Simulation summary

| compound | space group | system | functional | result |
|---|---|---|---|---|
| MgCdSn2P4 | I-4 | temperature: 600, bands: hse06, carriers: electrons, doping: 19 | strained cells' levels (r2SCAN, without spin-orbit coupling) | electrons' deformation potential 5.2 eV |
| AgGa3As2Se2 | P-4m2 | - | HSE | computed least direct gap 0.94 eV |
| Sr3Al2O6 | R-3m | - | r²SCAN | shear modulus 52 GPa; Young's modulus 135 GPa |
| Ca4PtO6 | R-3c | (21-31) surface | r²SCAN | surface energy 1.29 J/m² |
| KZn4SbO7 | P63mc | - | HSE | computed least direct gap 2.88 eV; computed band gap with spin-orbit coupling 2.88 eV |
| Cu2MgGeTe4 | I-42m | - | r2SCANh | computed least direct gap 0.96 eV; density 5.38 g/cm³; energy above competing phases 15 meV/atom |
| B8 BaO | - | - | r²SCAN | volume 20.5 Å³ per atom |
| La3Ge2Cl | Immm | - | r²SCAN | free path beyond which half of the heat is carried at 300 K by the Boltzmann equation in r2SCAN 29.9 nm; share of the heat-carrying phonons' scattering that is by four-phonon collisions at 300 K by the Boltzmann equation in r2SCAN 11.1 % |